{"compound": "gaseous SeCl(hmds)", "system": "hmds: bis(trimethylsilyl)amido", "method": "PBE0-D3(BJ)", "central-atom-to-ligand Se-Cl distance [Å]": 2.212, "central-atom-to-ligand Se-N distance [Å]": 1.803, "IAO charge on the central Se [e]": 0.43, "q_Bader(Se), central atom [e]": 0.68}
{"compound": "gaseous SeCl(NCO)⁻", "system": "doublet, anion of: chloro(isocyanato)selenium", "method": "ωB97X-D3(BJ)", "Se–Cl separation [Å]": 2.460, "Se–N separation [Å]": 2.001, "θ(Cl–Se–N) [degrees]": 156}
{"compound": "gaseous SeCl(NEtMe)", "method": "PBE0-D3(BJ)", "central-atom-to-ligand Se-Cl distance [Å]": 2.226, "central-atom-to-ligand Se-N distance [Å]": 1.780, "IAO charge on the central Se [e]": 0.41, "q_Bader(Se), central atom [e]": 0.69}
{"compound": "gaseous SeCl(NH2)⁻", "system": "doublet, in loosely held pieces, anion of: amidochloroselenium", "method": "ωB97X-D3(BJ)", "Se–Cl separation [Å]": 4.577, "Se–N separation [Å]": 1.764}
{"compound": "gaseous SeCl2", "method": "PBE0-D3(BJ)", "central-atom-to-ligand Se-Cl distance [Å]": 2.145, "IAO charge on the central Se [e]": 0.38, "q_Bader(Se), central atom [e]": 0.64}
{"compound": "gaseous SeCl(NCO)", "method": "PBE0-D3(BJ)", "central-atom-to-ligand Se-Cl distance [Å]": 2.158, "central-atom-to-ligand Se-N distance [Å]": 1.815, "IAO charge on the central Se [e]": 0.52, "q_Bader(Se), central atom [e]": 0.81}
{"compound": "gaseous SeCl(OiPr)", "method": "PBE0-D3(BJ)", "central-atom-to-ligand Se-Cl distance [Å]": 2.171, "central-atom-to-ligand Se-O distance [Å]": 1.760, "IAO charge on the central Se [e]": 0.53, "q_Bader(Se), central atom [e]": 0.82}
{"compound": "gaseous SeCl(SMe)⁺", "system": "doublet, cation of: chloro(methanethiolato)selenium", "method": "ωB97X-D3(BJ)", "Se–Cl separation [Å]": 2.089, "Se–S separation [Å]": 2.114, "θ(Cl–Se–S) [degrees]": 99}